First-principles data

Q: What does r2SCAN with HSE06 band edges give for the Sn/AlAs(110) metal-semiconductor junction (remark: this method failed a lab check: a barrier's change between two contacts on one III–V crystal; this method failed a lab check: a barrier's change between two nitrides or other such compounds on Si or Ge)?
A: The electron barrier is 0.80 eV and the hole barrier is 1.19 eV.

Q: What does r2SCAN with HSE06 band edges give for the Tm/BeTe(110) metal-semiconductor junction (remark: this method failed a lab check: a barrier's change between two contacts on one III–V crystal; this method failed a lab check: a barrier's change between two nitrides or other such compounds on Si or Ge; 4f levels left out)?
A: The electron barrier is 0.94 eV and the hole barrier is 1.47 eV.

Q: What does r2SCAN+rVV10 with HSE06 band edges give for the hexagonal InN(0001)A/tetragonal BaSe$_3$(100) interface?
A: The valence offset (film less substrate) is -0.20 eV and the conduction offset (film less substrate) is -1.37 eV.

Task: estimate the r2SCAN+rVV10 result for a vertical HgI$_2$/W$_{0.25}$Mo$_{0.75}$S$_2$ heterostructure of monolayers.
Answer: binding energy 11.49 meV/Å², spacing 3.53 Å and interface dipole -0.021 eV

Q: What does HSE06 give for O in place of As at the interface of TiN(001) on In0.5Ga0.5As(001) (1.44×10¹⁴ per cm²) (remark: an idealized interface; the same calculation in r2SCAN failed its lab check on Si and Ge)?
A: The segregation energy (from the interior of In0.5Ga0.5As) is -1.89 eV.

Q: What does HSE06 with spin–orbit coupling give for Al0.25Ga0.75Sb/GaSb on GaSb(001)?
A: The electron barrier from the first layer into the second is -0.178 eV, the hole barrier from the first layer into the second is -0.113 eV, the theoretical first layer's gap is 0.880 eV and the theoretical second layer's gap is 0.589 eV.

Q: What does r2SCAN give for amorphous Al$_2$O$_3$ with a crystalline MoTc overlayer, with 2 interfacial O atoms per nm² (remark: a learned potential made the glass; this method failed its lab check)?
A: The effective work function is 4.285 eV.

Task: estimate the r2SCAN+rVV10 result for MoSe$_2$ monolayer contacted by Bi(01$\bar{1}$2).
Answer: unrelaxed work of separation 0.355 J/m², spacing 3.387 Å, work function of the contact 4.095 eV and change of vacuum level on adding the sheet 0.260 eV

Task: estimate the r2SCAN result for Zn on diamond(111).
Answer: interface energy 3.48 J/m²

Q: What does HSE06 with spin–orbit coupling give for Zn0.875Cd0.125Se0.1875Te0.8125/InAs on InAs(110)?
A: The hole barrier from the first layer into the second is -0.198 eV, the theoretical first layer's gap is 1.691 eV and the theoretical second layer's gap is 0.300 eV.

Q: What does r2SCAN give for the Ti$_5$Si$_3$/InGaAs$_2$(110) metal-semiconductor junction?
A: The interface energy is 0.70 J/m².

Task: estimate the r2SCAN+rVV10 result for AgMg(110) on YF3(111) (β-YF3 structure) (remark: this method failed a lab check: a work of adhesion's change between two substrates).
Answer: work of separation 0.78 J/m², work of adhesion (at most twice the metal's surface energy) 0.78 J/m² and contact angle 106 degrees